Calculated properties

r²SCAN gives La3Al2O7 (I4/mmm) an intraband plasma frequency of 1.88 eV, a root-mean-square Fermi velocity of 2.87 ×10⁵ m/s, an interconnect figure of merit ρλ of 47.4 ×10⁻¹⁶ Ω m², a lowest Drude plasma frequency of 0.45 eV, a maximum plasma energy ħω_p of 2.28 eV and a figure of merit ρλ along the optimal transport axis of 33.3 ×10⁻¹⁶ Ω m².
r²SCAN predicts that Au2Ca8Pt (No. 12) has an intraband plasma frequency of 2.40 eV, a root-mean-square Fermi velocity of 3.43 ×10⁵ m/s, an interconnect figure of merit ρλ of 31.5 ×10⁻¹⁶ Ω m², a lowest Drude plasma frequency of 2.14 eV, a maximum plasma energy ħω_p of 2.59 eV and a figure of merit ρλ along the optimal transport axis of 28.2 ×10⁻¹⁶ Ω m².
r²SCAN predicts that LaZn5Zr4 (No. 123) has an intraband plasma frequency of 2.36 eV, a root-mean-square Fermi velocity of 3.08 ×10⁵ m/s, an interconnect figure of merit ρλ of 30.2 ×10⁻¹⁶ Ω m², a lowest Drude plasma frequency of 1.49 eV, a maximum plasma energy ħω_p of 2.68 eV and a figure of merit ρλ along the optimal transport axis of 24.0 ×10⁻¹⁶ Ω m².
r²SCAN predicts that Al6CaZn2 (No. 123) has an intraband plasma frequency of 6.96 eV, a root-mean-square Fermi velocity of 9.11 ×10⁵ m/s, an interconnect figure of merit ρλ of 9.86 ×10⁻¹⁶ Ω m², a lowest Drude plasma frequency of 4.31 eV, a maximum plasma energy ħω_p of 7.95 eV and a figure of merit ρλ along the optimal transport axis of 7.68 ×10⁻¹⁶ Ω m².